Q: What does r2SCAN+rVV10 shifted to the HSE06 gap give for CaBi2O4 (C2/m)?
A: The zero-frequency electronic refractive index is 2.17, the clamped-ion dielectric permittivity ε(∞) is 4.71, the n at 589 nm is 2.25, the zero-frequency electronic birefringence Δn(0) is 0.134, the birefringence (λ = 589 nm) is 0.143 and the Abbe coefficient is 19.